Computed values

formula  case  method  remark  energy separation of the Γ valley from the lowest conduction band minimum in the undoped crystal [eV]  doping-induced shift of the Γ valley relative to the conduction band edge [eV]  energy of the conduction-band valley on the Γ→M line at 0.94 of its length relative to the CB minimum, undoped host [eV]  shift on doping of the conduction valley located 0.94 of the way from Γ to M relative to the conduction band minimum [eV]
P-4m2 phase of GaAlAs2 in which silicon substitutes for 6.25% of the arsenic atoms (1.4×10²¹ dopants per cm³)  ordered alloy phase, periodic dopants in the neutral charge state, undoped r2SCAN lattice vectors, spin-orbit effects omitted  LAK on r2SCAN geometries  not checked against measurements  0.142  0.022  0.247  -0.040